{"formula": "Zn2GaSbN4", "sg": "Pmn21", "xc": "r2SCAN+D4", "formation energy per atom [eV per atom]": -0.22}